{"compound": "Mo3Ti", "space_group": "Fm-3m", "system": "Ta substituting for Ti (Ta_Ti), on 1 of 8 sublattice sites", "method": "DFT (LDA)", "remark": "doubtful: it includes the strain energy of another functional's geometry", "substitution energy [eV]": 0.05}
{"compound": "Br6Cu2Sn", "space_group": "R-3", "method": "r²SCAN+D3(BJ)", "atomic volume [Å3/atom]": 27.0}
{"compound": "Sc4Al3N7", "space_group": "C2/m", "system": "neutral Al vacancy (site 1 of 2), 42-atom cell", "method": "HISS", "remark": "doubtful", "total spin magnetic moment of the cell [μB]": 3}
{"compound": "Sr2SbBr", "space_group": "R-3m", "method": "DFT (PBEsol)", "atomic volume [Å3/atom]": 35.4}
{"compound": "MoNbSe4", "space_group": "Pmma", "method": "rev-vdW-DF2", "calculated band-gap energy [eV]": 0.00}
{"compound": "Ir7Ru", "space_group": "Fm-3m", "system": "neutral Ru vacancy (V_Ru), 32 atoms per supercell", "method": "DFT (r2SCAN)", "DOS near E_F (about ±0.4 eV) [states/eV per atom]": 0.883}
{"compound": "MoNbS2Se2", "space_group": "P-1", "system": "neutral Nb vacancy (V_Nb), 24 atoms per supercell", "method": "DFT (r2SCAN)", "remark": "doubtful: the average over energy may be far from the value at the Fermi level itself, and can even change the other way", "DOS near E_F (about ±0.4 eV) [states/eV per atom]": 0.400}
{"compound": "(110)-oriented AuInSn surface", "space_group": "F-43m", "system": "film thickness 7.0 Å", "method": "DFT (r2SCAN)", "⟨d_NN⟩ [angstrom]": 2.826, "slab thickness between the outermost nuclei [angstrom]": 4.942, "minimum distance between any two atoms [angstrom]": 2.769}
{"compound": "Zr2AgAl", "space_group": "P4/mmm", "system": "neutral Zr-on-Ag antisite, 32-atom cell, from the pure elements", "method": "DFT (PBEsol)", "defect formation enthalpy ΔH_f [eV]": 0.95}
{"compound": "GaPt4Sc5", "space_group": "P4/mmm", "method": "DFT (PBEsol)", "DOS near E_F (about ±0.4 eV) [states/eV per atom]": 0.622}
{"compound": "(111)-oriented L12 Fe3Ni surface", "space_group": "Pm-3m", "system": "film thickness 6.0 Å", "method": "PET-OMat-S (machine-learned potential)", "surface energy per unit area [J/m²]": 2.22}
{"compound": "Al3Mg2Ni", "space_group": "P63/mmc", "system": "Ca substituting for Mg (Ca_Mg), x_Ca = 25%", "method": "DFT (r2SCAN)", "unit-cell parameter a [angstrom]": 5.316, "cell parameter along the c axis [angstrom]": 8.301, "avg. dopant–NN distance (16 neighbors) [angstrom]": 3.128, "atomic volume change ΔΩ/Ω_0 [%]": 4.890}